Sc3Rh3Ge2Si (P-62m, No. 189) was studied in r²SCAN, where its interband part of Im ε(ω) at a photon energy of 0.5 eV equals 18, its interband part of Im ε(ω) at a photon energy of 0.75 eV equals 14, its interband part of Im ε(ω) at a photon energy of 1 eV equals 19, its interband part of Im ε(ω) at a photon energy of 1.25 eV equals 24, its interband part of Im ε(ω) at a photon energy of 1.5 eV equals 22 and its interband part of Im ε(ω) at a photon energy of 2 eV equals 12.
Ir2TaSi (Cmcm, No. 63) was studied in r²SCAN, where its interband part of Im ε(ω) at a photon energy of 0.5 eV equals 18, its interband part of Im ε(ω) at a photon energy of 0.75 eV equals 19, its interband part of Im ε(ω) at a photon energy of 1 eV equals 22, its interband part of Im ε(ω) at a photon energy of 1.25 eV equals 22, its interband part of Im ε(ω) at a photon energy of 1.5 eV equals 20 and its interband part of Im ε(ω) at a photon energy of 2 eV equals 28.